DFT results

RPBE//r²SCAN+rVV10 predicts that the ligand transfer F* + GaCl3 → Cl* + GaFCl2, which hands Cl to a top In atom (originally bonded to 6 F) on InF3(01-12) (1.17 nm² cell) (remark: r2SCAN+rVV10 missed its lab check on barriers; a higher saddle may lie on the way; a more strongly bound state lies off this path) has an overall barrier (largest rise from any state to a later one, desorption included) of 1.09 eV.

r²SCAN+rVV10 on rescaled rev-vdW-DF2 geometries predicts that outward diffusive transport of H at the mixed Si–Ti termination of TiSi(210) (axes b < c < a, the most weakly bound atom of an adsorbed layer of 10.3 H atoms/nm² (10 per cell), with the others left on the surface, from its most stable site up to 2.15 Å deep to that on the surface) (remark: not checked against measurements; the saddle leads to a state with another adatom moved) has an overall barrier (without zero-point energy) of 0.65 eV.

RPBE//r²SCAN+rVV10 predicts that the ligand transfer F* + AlCl(CH3)2 → Cl* + AlF(CH3)2, which hands Cl to the added Zr atom (originally bonded to 6 F; already with 1 Cl in place of as many F) on β-ZrF4(100) with one added ZrF4 unit (1.54 nm² surface cell) (remark: r2SCAN+rVV10 missed its lab check on barriers; a lower path may exist; a more strongly bound state lies off this path) has an overall barrier (largest rise from any state to a later one, desorption included) of 0.97 eV.

ωB97M-V//r²SCAN+rVV10 gives the ligand transfer F* + SiCl(CH3)3 → Cl* + SiF(CH3)3, which hands Cl to a top Li atom (originally bonded to 5 F) on LiF(100) (1.18 nm² cell) (remark: r2SCAN+rVV10 missed its lab check on barriers; the product has a lower form) an overall barrier (largest rise from any state to a later one, desorption included) of 1.89 eV.

r²SCAN+rVV10 on rescaled rev-vdW-DF2 geometries predicts that outward Cl diffusion at the Al-terminated (110) surface of γ-TiAl (indices of the four-atom cell, 1.5 Cl atoms/nm², from its most stable site up to 2.15 Å deep to that on the surface) (remark: not checked against measurements; the slab may have a lower magnetic state; metastable, as a structure with a displaced host atom lies lower; the saddle leads to a state with a displaced host atom) has an overall barrier (without zero-point energy) of 0.18 eV.

RPBE//r²SCAN+rVV10 predicts that the reaction Si-H* + La(iPrCp)3 → Si-La(iPrCp)2* + iPrCpH (ligand exchange on a hydrogen-ended surface) on H:Si(100)-2×1 with both atoms of every dimer singly terminated (1.18 nm² supercell) (remark: not checked against measurements) has an overall barrier (largest rise from any state to a later one, desorption included) of 2.28 eV.

r²SCAN+rVV10 gives the etch step (*NH)2(*O)SiF + HF(g) + NH3(g) → (*NH)2SiF2 + *OH + NH3(g) (HF breaking the Si-O back bond, with NH3 as the proton's relay; NH in place of two of the site's O neighbours) on α-cristobalite SiO2(101) with 4.9 single silanols per nm² (1.63 nm² cell) (remark: this method missed its lab check on barriers; a better way to the gas may need less; a higher saddle may lie on the way; a proton is already shared or passed in the adsorbed state; the products lie above the transition state; the saddle covers only a later part of the step) an overall barrier (largest rise from any state to a later one, desorption included) of 1.81 eV.

HSE06-D3(BJ)//r²SCAN+rVV10 gives the reaction O-H* + O-Zr(NEtMe)3* → (O)2Zr(NEtMe)2* + HNEtMe (later ligand exchange; following O-H* + Zr(NEtMe)4 → O-Zr(NEtMe)3* + HNEtMe; the grafted Zr is bonded to one O and two OH of the surface) on hydroxylated α-Al2O3(0001), with 15.3 bridging OH per nm² (1.37 nm² supercell) (remark: r2SCAN+rVV10 missed its lab check on barriers; the path ends above the lowest product, and the step's own rise may be far lower) an overall barrier (largest rise from any state to a later one, desorption included) of 0.90 eV.

r²SCAN+rVV10 on rescaled rev-vdW-DF2 geometries gives inward hopping of O at the Si termination of ZrSi2(021) (c < a < b axes, O loading 9.8 atoms/nm² (6 per cell), one atom—the most weakly bound—going from its preferred surface site to its preferred site ≤ 2.58 Å deep, rest of the layer on the surface) (remark: not checked against measurements; magnetic, but relaxed without spin) an overall barrier (without zero-point energy) of 0.94 eV.

rev-vdW-DF2 gives inward hopping of O at the Sc termination of ScSi(010) (axes c < a < b, the most weakly bound atom of an adsorbed layer of 5.2 O atoms/nm² (3 per cell), with the others left on the surface, from its most stable site up to 2.15 Å deep to that 2.15 to 4.3 Å deep) (remark: not checked against measurements; the saddle leads to a state with a displaced host atom) an overall barrier (without zero-point energy) of 0.88 eV.

rev-vdW-DF2 gives near-surface H out-diffusion in Mo(110) (10.7 H/nm² adlayer (6 per cell), initial state: weakest-bound atom at its most stable site up to 2.15 Å deep, final state: at its most stable surface site, others adsorbed throughout) (remark: not checked against measurements; the saddle leads to a state with another adatom moved) an overall barrier (without zero-point energy) of 0.03 eV.

rev-vdW-DF2 gives inward diffusion of O at the Al/Ir-terminated IrAl(110) surface (the most weakly bound atom of an adsorbed layer of 5.9 O atoms/nm² (3 per cell), with the others left on the surface, from its most stable site on the surface to that up to 2.15 Å deep) (remark: not checked against measurements; the saddle leads to a state with another adatom moved) an overall barrier (without zero-point energy) of 2.67 eV.

r²SCAN+rVV10 predicts that the etch step *WO + *Cl → WOCl(g) (the W is an adatom, and takes Cl from the terrace) on W(110) with 0.9 Cl per nm² on its terrace (1.13 nm² cell) (remark: not checked against measurements; a higher saddle may lie on the way; the open-shell product is less sure; the saddle may be that of another motion) has an overall barrier (largest rise from any state to a later one, desorption included) of 6.73 eV.

RPBE on rescaled rev-vdW-DF2 geometries predicts that outward diffusive transport of B at the mixed Ni–Si termination of NiSi(010) (axes b < a < c, 1.7 B atoms/nm², from its most stable site up to 2.15 Å deep to that on the surface) (remark: not checked against measurements; a host atom moved far off its site; metastable, as a structure with a displaced host atom lies over 1 eV lower) has an overall barrier (without zero-point energy) of 0.43 eV.

r²SCAN+rVV10 predicts that the reaction Ga-N-H* + TiCl4 → Ga-N-TiCl3* + HCl (next cycle's ligand exchange; following N-H* + GaMe3 → N-GaMe2* + CH4 and then N-GaMe2* + NH3 → N-GaMe(NH2)* + CH4 and then N-GaMe(NH2)* + NH3 → N-Ga(NH2)2* + CH4; the grafted Ga is bonded to one N and one NH2 of the surface) on β-Si3N4(0001) with NH2 at 6.0 × 10¹⁴ cm⁻² and NH at 6.0 × 10¹⁴ cm⁻² (1.50 nm² supercell) (remark: this method missed its lab check on barriers; a higher saddle may lie on the way; the path ends above the lowest product, and the step's own rise may be far lower) has an overall barrier (largest rise from any state to a later one, desorption included) of 1.94 eV.

rev-vdW-DF2//r²SCAN+rVV10 predicts that the etch step *TaF2 + *F → TaF3(g) (the Ta is an adatom, and takes F from the terrace) on Ta(110) with 7.3 F per nm² on its terrace (1.23 nm² cell) (remark: not checked against measurements; a structure isn't fully relaxed) has an overall barrier (largest rise from any state to a later one, desorption included) of 3.65 eV.